With DFT (r2SCAN), we obtain for La2Au3Ga (space group Pmm2) an average DOS within approximately ±0.2 eV of the Fermi level of 0.598 states/eV per atom.

Calculations on AuSb2 (space group Pnnm) (using the PdSb2 cell parameters) with LDA (VWN) yield an average DOS within approximately ±0.2 eV of the Fermi level of 0.461 states/eV per atom.